Nb₂Ru₃Al (P4/mmm, tetragonal) | MS0 | DOS near E_F (about ±0.2 eV): 0.667 states/eV per atom